1. GaAs(110) with one OH on each surface Ga atom and one H on each surface As atom, Cl atom (in Cl5Si2; bonded to Si; one of 5 alike) of the adsorbed product of the step O-H* + Si2Cl6 → O-Si(SiCl3)Cl2* + HCl (SiCl3 = trichlorosilyl), surface coverage 0.74 nm⁻²: r2SCAN+rVV10 (remark: the surface is metastable, as it has a lower form; the product may have lower forms) r(Cl-Si) 2.04 Å, height along the surface normal, measured from the adsorbate-free slab's topmost heavy atom 4.8 Å